{"formula": "Al₁₉Pt₈Y₃", "sg": "P6₃/mmc", "case": "(10-11) surface", "xc": "DFT-r2SCAN", "surface formation energy [J m⁻²]": 1.69}
{"formula": "GaTa₄SiB₄", "sg": "P2/c", "case": "(010) surface", "xc": "DFT-r2SCAN", "surface formation energy [J m⁻²]": 1.44}
{"formula": "Sn₄Ni", "sg": "P3₁21", "case": "(01-12) surface, spin-restricted", "xc": "DFT-r2SCAN", "surface formation energy [J m⁻²]": 0.46}
{"formula": "Al₅Co₂Li₄", "sg": "Cmcm", "case": "(010) surface", "xc": "DFT-r2SCAN", "surface formation energy [J m⁻²]": 0.45}
{"formula": "MgPbI₄", "sg": "P2/m", "case": "(20-1) surface", "xc": "r2SCAN+rVV10", "surface formation energy [J m⁻²]": 0.19}
{"formula": "WSn₄Ti₁₅O₄₀", "sg": "P1", "case": "(110) surface", "xc": "DFT-r2SCAN", "surface formation energy [J m⁻²]": 0.95}
{"formula": "Nb₂Li₆O₇", "sg": "P-1", "case": "(001) surface", "xc": "DFT-r2SCAN", "surface formation energy [J m⁻²]": 0.62}
{"formula": "Ag₂Rb₄H₃I₄F₅", "sg": "P1", "case": "(101) surface", "xc": "r2SCAN+rVV10", "remark": "perhaps lowered by a distortion", "surface formation energy [J m⁻²]": 0.27}